Simulation summary

- GaAl2As3 (space group Imm2), at 2 GPa: GFN1-xTB (tight binding) cell volume per atom 21.8 Å³/atom
- Ta2NbRu (space group P4/mmm), -2.25% biaxial strain in the (100) plane: HSE06 cell volume per atom 16.2 Å³/atom
- monoclinic Au2SnBi2 (space group P2_1/m, No. 11): PBEsol cell volume per atom 26.0 Å³/atom
- rhombohedral InGa6P7 (space group R3m, No. 160), (0001) biaxial strain, ε = +2%: GFN1-xTB (tight binding) cell volume per atom 23.5 Å³/atom